Calculated properties

GGA-PBEsol run on Ag5PdAl in P1, triclinic finished: average volume per atom = 16.0 A^3/atom
HSE06 run on V10Fe in C2/m, monoclinic finished: average volume per atom = 12.7 A^3/atom
r2SCAN+SOC run on ZrIr6Al in P4/mmm, tetragonal, +1% strain applied along the [001] axis finished: average volume per atom = 14.8 A^3/atom
GGA-PBEsol run on Sr6Pt2Au in P-31m, +2.4% biaxial strain in the (0001) plane finished: average volume per atom = 38.3 A^3/atom